First-principles data

Crystal, Case, Functional, Ground state multiplicity M
gaseous CrOBr2, name: dibromooxochromium, ωB97M-V//ωB97X-D3(BJ), 3